Calculated properties

Compound, Symmetry, System, Functional, Remark, Result
a single B adatom on monolayer WSe2, -, -, rev-vdW-DF2, "not checked against measurements; the adatom is metastable, as it's lower once it enters or rearranges the surface", adsorption energy from the free atom (negative if bound) -2.127 eV
Mg-doped polar orthorhombic Hf₀.₅Zr₀.₅O₂ (Pca2₁) with Mg on 6.25% of cation sites and charge-compensating vacancies on 3.12% of O sites, -, "(111)-oriented film at +2% epitaxial strain, biaxial, one Hf₁₅Zr₁₅Mg₂O₆₂ special quasirandom structure, uniform switching in which polar layers become spacers and vice versa", HSE06 on r2SCAN+rVV10 geometries, -, calculated band gap (at the transition state) 5.3 eV
an O vacancy near the interface of GeO2 on Ge(110), -, "5.2 Å into the amorphous GeO2 from interface 1, at a site bonded to 2 Ge", HSE06, one site in one model; one charge is only metastable; a charge may be bound only by the small cell; this method missed its lab check, mass-weighted displacement ΔQ between the charge states (0/-2) 12.2 amu^½ Å
O interstitial near the amorphous HfO₂/amorphous In₃GaZn₂O₈ interface, -, "distance to interface 1 = 5.1 Å, in a-HfO₂, local coordination 2 Hf + 1 O at q = 0, 3 Hf at q = -2", TASK, one site in one model; shallow levels aren't counted; includes a wider rearrangement of the stack, stable charge with the Fermi level at the VBM of amorphous In3GaZn2O8 0.00 e; stable charge with the Fermi level at the CBM of amorphous In3GaZn2O8 -2 e
β-phase Si₃N₄ (0001) surface functionalized with NH₂ at 6.0 groups/nm² and NH at 6.0 groups/nm², -, "etch step (*N)2(*NH)Si(OH) + H2O(g) + H2O(g) → (*N)(*NH)Si(OH)2 + *NH + H2O(g) (H2O breaking the Si-N back bond (to *N), with a second H2O as the proton's relay), cell area 1.50 nm²", RPBE//r2SCAN+rVV10, not checked against measurements, "co-adsorption energy of both molecules before reaction (negative if bound) -0.43 eV; reaction energy (from the separated reactants to the separated products) 1.79 eV; reaction energy (from the separated reactants to the separated products, at the best site found) 0.53 eV; reaction energy (from the separated reactants to the adsorbed products, before desorption) 1.74 eV"
reaction Ru(hfac)2(CO)2* + O* → Ru(hfac)(CO)2* + CF3C(O)2CHC(CF3)O* on Ru(0001) precovered with 5.0 O per nm², -, "1.59 nm² cell, hfac: hexafluoroacetylacetonate", rev-vdW-DF2, "this method missed its lab check on clean surfaces' barriers; only an estimate, as no saddle converged", activation barrier from the separately adsorbed reactants 2.32 eV
one Ga atom filling a single Ni vacancy 1.6 Å beneath the Ni/Si-terminated (010) facet of NiSi, -, unit cell with b < a < c, BEEF-vdW on rescaled rev-vdW-DF2 geometries, "the same calculation in rev-vdW-DF2 missed its lab check on pure metals; metastable, as a structure with a displaced host atom lies lower", "substitution energy (Ga taken from gaseous GaH3 minus 3/2 H2, Ni returned to ferromagnetic solid Ni) 0.55 eV; segregation energy (from the like site 5.0 Å deep, negative if this site is favored) -0.49 eV"
reaction TaH3Cp2(g) + 2 SiCl4(g) + 25/6 H2(g) → TaSi2(s) + 10/3 CH3CCH(g) + 8 HCl(g), -, -, ωB97M-V with measured sublimation enthalpies and rev-vdW-DF2's formation energy of the solid, this method missed its lab check, reaction enthalpy at 298 K 9.50 eV
a free-standing (010) film of 8 cation layers cut from polar orthorhombic (Pca21) Hf0.5Zr0.5O2, -, "polar axis c, Hf and Zr in alternate planes, with 2 H2O taken up on each face per 27 Å² cell", one-shot HSE06 on r2SCAN+rVV10 orbitals and geometries, not checked against measurements; sensitive to the arrangement of H; the k-mesh can miss a band edge, electron affinity (mean of both faces) 2.17 eV
the reaction Rh(Me-amd)(CO)2* → Rh(CH3NC(CH3)NCH2)(CO)2* + H* on Rh(111) precovered with 10.2 Si per nm², -, "1.57 nm² cell, Me-amd: N,N'-dimethylacetamidinate", harmonic transition-state theory on r2SCAN+rVV10//rev-vdW-DF2, "the same calculation in rev-vdW-DF2 missed its lab check on clean surfaces' barriers; the surface itself rearranges; the slab's lower magnetic state isn't used; may be too fast, as any rise to the separated fragments isn't counted", log10 of the forward rate constant in s⁻¹ (200 °C) -2.5; log10 of the forward rate constant in s⁻¹ (300 °C) 0.2; log10 of the forward rate constant in s⁻¹ (400 °C) 2.1
"(In, F) co-substituted perovskite SrHfO₃ (1 In on Hf sites and 1 F on O sites per 8 formula units)", -, "most stable of the configurations tested, unstressed, P1 space group", r2SCAN+rVV10, not checked against measurements, share of O in the valence band edge 0.86; share of In in the valence band edge 0.09; share of Hf in the conduction band edge 0.85; share of Sr in the conduction band edge 0.09; share of O in the conduction band edge 0.06
amorphous In-Ga-Zn oxide (In:Ga:Zn = 3:2:1), -, H on metal at interstitial H (charge -1), HSE06 on r2SCAN geometries, "such values missed their lab check, which had only other elements; a learned potential made the glass; some sites aren't minima in HSE06; some sites include a lasting rearrangement of the glass; most sites probably have a lower form", size of the quadrupole coupling C_Q of ²H (mean over 32 sites) 0.061 MHz; size of the quadrupole coupling C_Q of ²H (lowest of 32 sites) 0.038 MHz; size of the quadrupole coupling C_Q of ²H (highest of 32 sites) 0.088 MHz; scatter (1σ) of the size of the quadrupole coupling C_Q of ²H (over 32 sites) 0.014 MHz; size of the quadrupole coupling C_Q of ²H (mean over the 3 sites where it's bonded to 1 In) 0.053 MHz; size of the quadrupole coupling C_Q of ²H (mean over the 10 sites where it's bonded to 2 In) 0.058 MHz
a-SiO₂/a-InGaZnO₄ stack (model 2), -, In atom (bonded to 6 O at 2.01 to 2.48 Å; 1.6 Å from the defect's centre; 2.5 Å into the amorphous InGaZnO4 from the interface) at a Ga vacancy with added H (charge 0; 1.3 Å into the amorphous InGaZnO4 from the interface) in a stack, r2SCAN ΔSCF on HSE06 geometries, atoms' shifts narrowly missed their lab check; one small model of the interface; includes a wider rearrangement of the stack; atoms move off their sites, core-level In 3d binding-energy shift (relative to the same atom without the defect) -0.77 eV
HfO2, Pca21, "Mg on Hf's site next to Zr on Hf's site, in its lowest form at each charge", HSE06, not checked against measurements, "lowest principal value of the elastic dipole (positive if it expands the crystal) (charge -2, Fermi level at the valence band top) -0.1 eV; middle principal value of the elastic dipole (positive if it expands the crystal) (charge -2, Fermi level at the valence band top) 5.2 eV; highest principal value of the elastic dipole (positive if it expands the crystal) (charge -2, Fermi level at the valence band top) 7.3 eV"
amorphous Ga₂O₃, -, "Ga atom (bonded to 4 O; 2.72 Å from the defect) at an O vacancy holding two H (charge +2; as one H on metal and a hydroxyl; the missing O was bonded to 3 Ga; nearest metals Ga at 1.9 Å, Ga at 2.3 Å, Ga at 2.5 Å, Ga at 2.7 Å and Ga at 2.9 Å)", r2SCAN, such values missed their lab check; a learned potential made the glass, quadrupole coupling C_Q of ⁷¹Ga 8.9 MHz; field-gradient asymmetry η 0.79
NH₂ on the GaN(0001) surface with three Cl atoms per four top-layer Ga, -, "undissociated, 0.95 molecules/nm²", r2SCAN+rVV10, "distant slab atoms move, so it may depend on the cell's size; the slab has an unscreened polarization field", "shortest bond from adsorbate N to surface Ga 1.93 Å; shortest hydrogen bond (N-H···Cl, from the adsorbate's H to the acceptor) 2.38 Å; largest change in N-H bond length on adsorption -0.010 Å"
pristine (1̄11) facet of monoclinic-phase ZrO₂, -, "ordered monolayer of the amine C10H6F17N (R-NH2 → RNH2*, R = 1H,1H,2H,2H-perfluorodecyl), packing density 3.38 molecules/nm², 3 per supercell", rev-vdW-DF2, this kind of calculation missed its lab check, "monolayer thickness (from the uncoated surface's top atom to the molecules', not counting H) 12.6 Å"
rutile stannic oxide, P4₂/mnm, "(N_{O}–N_{O}) defect complex, charge +1, spin 1/2, about C1 symmetry, nucleus: Sn with 5 O at 2.05 to 2.07 Å and 1 N at 2.23 Å, 3.24 Å from the atom with the most spin", HSE06, this charge is never the stable one; the isotropic part lacks core polarization, principal ¹¹⁹Sn hyperfine value (smallest in size) -636 MHz; principal ¹¹⁹Sn hyperfine value (middle in size) -639 MHz; principal ¹¹⁹Sn hyperfine value (largest in size) -753 MHz
third intermediate in the aqueous cleavage of the Si-N bond of Si(OH)3-NHSiH3 (a cluster model of silicon nitride) by F⁻, -, "2 further explicit waters, etchant at 1 mol/L, associative path; at this point: adduct", ωB97M-V/SMD//B3LYP-D4, -, Si-N Wiberg bond order (bond to the leaving group) 0.32; intrinsic atomic orbital charge on the central Si 1.86 e; intrinsic atomic orbital charge on the leaving N -0.94 e; Si-F Wiberg bond order (new bond) 0.49
aluminium, Fm3̄m, "cobalt atoms randomly occupying aluminum lattice sites, 2.9 per 100 host sites, ferromagnetic initial configuration", PBEsol, -, typical distance from Co to the nearest Co 4.32 Å; typical distance from Co to the nearest Al 2.65 Å; typical distance from Al to the nearest Al 2.79 Å
α-cristobalite SiO₂(101) surface with 4.9 single silanol groups per nm², -, "band of the Si-O stretch of OH bonded to Si (mixed with the motion of the slab's own bonds; bend of OH bonded to Si; the higher in wavenumber of 2 such; 2 modes per cell) at the reacting site after the step O-SiH2I* + H2O → O-SiH2(OH)* + HI (earlier: SiH2I2 binds at O-H and loses I as HI), 1.6 nm² surface cell", rev-vdW-DF2, not checked against measurements; the product may have lower forms, "infrared intensity (per cell, field normal to the surface) 120 km/mol"
Si(110) surface with all other sites capped by H, -, "band of the symmetric Si-Cl stretch of Cl bonded to Si (mixed with the motion of the slab's own bonds; Si-Si stretch of Si bonded to three Cl and Si; the lower in wavenumber of 2 such; one mode per cell) at the reacting site after the step SiCl4(g) → SiCl3* + Cl* (at two bonded surface atoms (bare Si and bare Si)), 1.3 nm² surface cell", r2SCAN+rVV10, the product may have lower forms, mean length of the stretching bonds 2.047 Å; Cartesian force constant between the bond's two atoms (along the bond) 14.5 eV/Å²
fluorinated α-Al₂O₃ (0001) surface with an F coverage of 10.2 nm⁻², -, "ligand transfer F* + Al(C2H5)3 → C2H5* + AlF(C2H5)2, which hands C2H5 to a top Al atom (originally bonded to 2 O and 2 F), 1.37 nm² supercell", ωB97M-V//r2SCAN+rVV10, not checked against measurements; the starting site has a lower form, energy of the most strongly bound state found (relative to the separated reactants) -2.63 eV; reaction energy (from the most strongly bound state found to the separated products) 2.08 eV
V_O near the interfaces of a HfO₂/SiO₂ bilayer on Si(001), -, "1.8 Å inside the amorphous HfO₂ layer from interface 3 (second SiO₂/HfO₂ boundary), 3 Hf neighbours bonded", r2SCAN, one site in one model; a lower structure may be missing; the same calculation in HSE06 missed its lab check, effective correlation energy U (charge +1) 0.35 eV